Computed values

We ran DFT-PBEsol on orthorhombic La₆Cu₃Ni (Amm2, #38) (+0.5% uniaxial strain along [010]) and found that its lowest optical phonon at the zone centre (negative if imaginary) is -34.87 cm⁻¹.

We ran HISS on rhombohedral CdMg₂S₂Se (R3m, #160) (at 2 GPa) and found that its lowest optical phonon at the zone centre (negative if imaginary) is 46.12 cm⁻¹.

When tetragonal ordered Mg₀.₂Zn₀.₈S₀.₂Se₀.₈ (I4̄m2, #119) (+1% uniaxial strain along [001]) is calculated with DFT-PBEsol, the lowest optical phonon at the zone centre (negative if imaginary) is 46.15 cm⁻¹.

When orthorhombic ordered W₀.₅Mo₀.₅N (Amm2, #38) is calculated with DFT-PBEsol, the lowest optical phonon at the zone centre (negative if imaginary) is 106.3 cm⁻¹.

When trigonal Li₂HfN₂ (P3̄m1, #164) is calculated with DFT-PBEsol, the lowest optical phonon at the zone centre (negative if imaginary) is 200.5 cm⁻¹, the mean electronic relative permittivity is 7.116, the long-wavelength refractive index (mean over directions) is 2.667 and the birefringence (extraordinary less ordinary index) is -0.544.

When CaMg2Ga2N4 (Cm) is calculated with DFT-r2SCAN, the lowest optical phonon at the zone centre (negative if imaginary) is 111.3 cm⁻¹, the mean electronic relative permittivity is 5.433 and the long-wavelength refractive index (mean over directions) is 2.331.

We ran DFT-r2SCAN on hexagonal TiNiGa (P6̄2m, #189) (+1% biaxial strain in the (10-10) plane, other dimensions held) and found that its lowest optical phonon at the zone centre (negative if imaginary) is 128.2 cm⁻¹.

We ran DFT-r2SCAN on trigonal ordered Ba₀.₅Ca₀.₅AgAs (P3̄m1, #164) (+2% biaxial strain in the (11-20) plane, other dimensions held) and found that its lowest optical phonon at the zone centre (negative if imaginary) is 45.62 cm⁻¹.

When KTaF6 (R-3) (on the lattice of TlTaF6) is calculated with DFT-PBEsol, the lowest optical phonon at the zone centre (negative if imaginary) is 44.61 cm⁻¹, the mean electronic relative permittivity is 1.660, the long-wavelength refractive index (mean over directions) is 1.288 and the birefringence (extraordinary less ordinary index) is 0.000.

We ran DFT-PBEsol on monoclinic AuInSe₂ (C2, #5) and found that its lowest optical phonon at the zone centre (negative if imaginary) is 44.03 cm⁻¹.

We ran DFT-r2SCAN on tetragonal TaPd₂Ni (P4/mmm, #123) (-3.6% biaxial strain in the (001) plane) and found that its lowest optical phonon at the zone centre (negative if imaginary) is 95.57 cm⁻¹.

We ran PET-MAD-S 1.6 (machine-learned potential) on tetragonal MgLaIrGe₂ (I4̄m2, #119) and found that its lowest optical phonon at the zone centre (negative if imaginary) is 74.83 cm⁻¹.